Simulation summary

crystal  space group  case  functional  result
sinoite (disilicon dinitride oxide)  -  chromium-on-silicon substitution, charge -2, spin 2, about C1 symmetry  PBEsol on HSE06 geometries  net spin magnetization summed over all Cr sites 3.48 electrons; net spin magnetization summed over all N sites 0.24 electrons; net spin magnetization summed over all O sites 0.13 electrons; net spin magnetization summed over all Si sites 0.15 electrons
rutile SnO2  P42/mnm  Cr on Sn's site, charge +2, spin 1, about C2v symmetry  r²SCAN on HSE06 geometries  net spin magnetization summed over all Cr sites 1.14 electrons; net spin magnetization summed over all O sites 0.84 electrons; net spin magnetization summed over all Sn sites 0.02 electrons
monoclinic zirconium oxide  P21/c  chromium-on-zirconium substitution, charge -2, spin 2, about C1 symmetry  HSE06  net spin magnetization summed over all Cr sites 3.71 electrons; net spin magnetization summed over all O sites 0.23 electrons; net spin magnetization summed over all Zr sites 0.05 electrons